Calculated properties

[r2SCAN] Si [Fd-3m], under a constant hydrostatic tension of 2 GPa, in tension along [100], other stresses relaxed, stress and strain counted from the hydrostatic state: stiffness of the softest long-wavelength acoustic wave (at 25% tensile strain) = 11.5 GPa
[r2SCAN] TaN [No. 187], WC-type, equibiaxial tensile strain in the (0001) plane, relaxed along the plane normal: stiffness of the softest long-wavelength acoustic wave (at 10% biaxial strain) = 96.9 GPa, stiffness of the softest long-wavelength acoustic wave (at 14% biaxial strain) = 48.8 GPa